Calculated properties

amorphous SiO2 surface with an OH density of 4.1 nm⁻², reaction O-H* + Ru(tmm)(CO)3 → O-Ru(CO)3(tmm·H)* (Ru(tmm)(CO)3 = tricarbonyl(trimethylenemethane)ruthenium) at a full inhibitor layer of CF3COOH (bound by CF3COOH + OH* → C2O2F3* + H2O; 3.4 per nm²), less one molecule per cell,, 1.45 nm² cell, gas at 10 Pa by transition-state theory on optB88-vdW//r²SCAN+rVV10 (remark: not checked against measurements; from a constrained structure, not a true saddle; one patch of a glass that a learned potential made; the slab has a lower form; with estimated vibrations) → kB T² d ln k/dT for the reaction from the adsorbed state at 250 °C 1.13 eV, decadic logarithm of the rate coefficient in s⁻¹ for reaction out of the adsorbed state at 250 °C 1.1, log10 of the backward rate constant (s⁻¹) at 250 °C 4.8, log10(forward TOF / s⁻¹) at 250 °C, without the back reaction -5.7